[r2SCAN+rVV10] Cs2Te2S in Pnma, (210) surface: surface energy = 0.27 J/m²
[r2SCAN meta-GGA] AlB2-type lutetium diboride(11-21) in P6/mmm: surface energy = 2.51 J/m²